First-principles data

crystal  system  theory  remark  result
diamond cubic Si  Au_{Si}–Cr_{i}, charge +1, spin 1, about C3v symmetry, nucleus: Si with 3 Si at 2.35 to 2.40 Å, 1 Au at 2.49 Å and 1 Cr at 2.72 Å, 2.72 Å from the atom with the most spin, mean of 3 alike  HSE06  may be spin-contaminated; the isotropic part lacks core polarization  Fermi-contact hyperfine coupling a for silicon-29 58.6 MHz; anisotropic HF interaction constant b for ²⁹Si (defined by A∥ = a + 2b) 12.6 MHz
3-atom Ta cluster on β-Si3N4(10-10) with 4.5 NH2 and 4.5 NH per nm²  lowest form found, unreacted with the surface  r2SCAN+rVV10  this method missed its lab check; may include a change of the surface itself; rests on an intact structure that is metastable against reacting with the surface; the flat form isn't level  E_detach (one atom to an isolated adatom) 4.58 eV